DFT results

trigonal YSc2S3(11-20) slab (space group P-3m1, no. 164), slab thickness = 3.7 Å; SOGGA; calculated band gap: 0.00 eV
orthorhombic ordered PbSbO2I0.5Cl0.5 (space group Amm2, no. 38); DFT (r2SCAN); formation energy: -1.35 eV/atom
Mo7Cr (space group R-3m); DFT (r2SCAN); lattice constant a: 8.810 Å; lattice constant c: 10.82 Å
V2Mn3Ru3 (space group R3m), Ag substituting for Ru (site 2 of 3), 1 in 12; PET-OMat-S (machine-learned potential); substitution energy: 1.74 eV
B1 niobium carbide, Cd atom occupying a Nb lattice site, 1 out of 16; DFT (r2SCAN); lattice constant a: 4.501 Å; mean distance from the doped site to its 6 nearest neighbours: 2.335 Å; change in volume per atom: 1.339 %
cubic ordered Si0.5Sn0.375Ge0.125 (space group P-43m, no. 215), As atom occupying a Ge lattice site, 1 out of 4; DFT (LDA); density of states within about 0.4 eV of the Fermi level: 0.168 states/eV per atom
monoclinic Ca2Pd6Sb(100) slab (space group C2/m, no. 12), slab thickness = 19.0 Å; DFT (r2SCAN); work function: 3.85 eV
tetragonal RuSn2 (space group I4/mcm, no. 140), Y atom occupying a Ru lattice site, 1 out of 8; MACE-MPA-0 (machine-learned potential); substitution energy: -0.06 eV
orthorhombic Ca3RhCu(100) slab (space group Pmmn, no. 59), slab thickness = 12.6 Å; hybrid DFT (HSE06); work function: 3.01 eV
La3Cu2Zn7 (space group C2/m); DFT-PBEsol (remark: doubtful: it relaxed to a cell whose proportions differ from the given one's by over 8%); lowest optical phonon at the zone centre (negative if imaginary): 69.72 cm⁻¹
cubic Sr2TiCrO6 (space group Fm-3m, no. 225), neutral interstitial Li atom, supercell size: 40 atoms, reference: pure elements; DFT-PBEsol; formation energy: 0.14 eV
trigonal Al3NP2 (space group P3m1, no. 156), neutral vacant P site (site 1 of 4), supercell size: 48 atoms, reference: pure elements; PET-OMat-S (machine-learned potential); formation energy: 2.40 eV
hexagonal ScAuSn(10-10) slab (space group P63mc, no. 186), slab thickness = 15.7 Å; DFT (r2SCAN); work function: 4.62 eV
PtCuAl4 (space group C2/m); DFT-PBEsol; bulk modulus: 118 GPa
orthorhombic aluminum vanadate (AlVO4) (space group Pnc2, no. 30), N atom occupying an O lattice site (next to 2 Al and 1 V), 1 out of 16; hybrid DFT (HSE06); lattice constant a: 4.666 Å; lattice constant b: 4.349 Å; lattice constant c: 5.476 Å; mean distance from the doped site to its 3 nearest neighbours: 1.962 Å; change in volume per atom: 1.214 %
orthorhombic La6Hf2Sc (space group Immm, no. 71); PET-OMat-S (machine-learned potential); shear modulus (Hill average): 14.76 GPa; Young's modulus (Hill average): 38.46 GPa; highest zone-centre vibration of the computed cell: 145.0 cm⁻¹; energy of mixing from La2Sc and La2Hf in the Immm structure: -2.655 meV/atom; Poisson's ratio (Hill average): 0.303; longitudinal speed of sound in a polycrystal: 2.690 km/s